Computed values

Q: What does r²SCAN ΔSCF on r²SCAN+rVV10 geometries give for a surface Ti atom (bonded to 3 N, and to 2 Cl of the adsorbate; 1.0 Å above the adsorbate-free surface's top heavy atom) beside reacted Cl2 (split into 2 × Cl (on Ti)) on NH-terminated TiN(111) (1 ML of NH on the sites of the next N layer) (coverage 1.08 × 10¹⁴ cm⁻²) (remark: its lab check passed, but had no case like this; an idealized termination; other products may be lower)?
A: The Ti 2p3/2 binding energy shift relative to the substrate peak is 1.16 eV, the Ti 2p3/2 CLS in the initial-state approximation, relative to the substrate peak is 0.86 eV and the screening component of the substrate-referenced titanium 2p3/2 binding-energy shift is 0.30 eV.

Q: What does PBEsol ΔSCF on r²SCAN+rVV10 geometries give for a surface Ti atom (bonded to 5 O, and to O of the adsorbate; 1.6 Å below the adsorbate-free surface's top heavy atom) beside the adsorbed product of the step O-Ti(C5Me5)(OMe)2* + H2O → O-Ti(C5Me5)(OH)(OMe)* + MeOH (earlier: Ti(C5Me5)(OMe)3 binds at O-H and loses OMe as MeOH) on OH-terminated anatase TiO2(001) (4.7 terminal OH nm⁻²) (coverage 0.78 × 10¹⁴ cm⁻²) (remark: its lab check passed, but had no case like this; the real surface's full reconstruction is left out; the product may have lower forms; less sure, as electrons probably drifted into a level that the hole pulls down; less sure for a transition metal in a compound)?
A: The Ti 2p3/2 binding energy shift relative to the substrate peak is 0.05 eV.